| Compound | Case | Functional | Result |
|---|---|---|---|
| isolated N⁰–Sc⁰ atom pair | lowest-lying electronic state obtained | scalar-relativistic r2SCAN | highest occupied orbital eigenvalue εH at 0.35 Å -4.31 eV; highest occupied orbital eigenvalue εH at 0.4 Å -2.74 eV; highest occupied orbital eigenvalue εH at 0.45 Å -1.56 eV; highest occupied orbital eigenvalue εH at 0.6 Å -2.62 eV; highest occupied orbital eigenvalue εH at 0.7 Å -2.52 eV; highest occupied orbital eigenvalue εH at 0.8 Å -2.51 eV |
| isolated Pd⁰–Ta⁰ atom pair | lowest-lying electronic state obtained | scalar-relativistic r2SCAN | highest occupied orbital eigenvalue εH at 1.5 Å -3.72 eV; highest occupied orbital eigenvalue εH at 1.6 Å -3.76 eV; highest occupied orbital eigenvalue εH at 1.8 Å -3.84 eV; highest occupied orbital eigenvalue εH at 2 Å -3.86 eV; highest occupied orbital eigenvalue εH at 2.2 Å -3.84 eV |
| isolated Na⁰–Zn⁰ atom pair | lowest-lying electronic state obtained | scalar-relativistic r2SCAN | highest occupied orbital eigenvalue εH at 0.45 Å -3.57 eV; highest occupied orbital eigenvalue εH at 0.5 Å -4.19 eV; highest occupied orbital eigenvalue εH at 0.6 Å -4.57 eV; highest occupied orbital eigenvalue εH at 0.7 Å -4.21 eV; highest occupied orbital eigenvalue εH at 0.8 Å -4.11 eV; highest occupied orbital eigenvalue εH at 0.9 Å -3.64 eV |
| an isolated pair of neutral Ti and Ba atoms | lowest electronic state found | scalar-relativistic r2SCAN | highest occupied orbital eigenvalue εH at 0.7 Å -3.48 eV; highest occupied orbital eigenvalue εH at 0.8 Å -4.32 eV; highest occupied orbital eigenvalue εH at 0.9 Å -4.12 eV; highest occupied orbital eigenvalue εH at 1 Å -3.87 eV; highest occupied orbital eigenvalue εH at 1.1 Å -3.37 eV; highest occupied orbital eigenvalue εH at 1.2 Å -2.89 eV |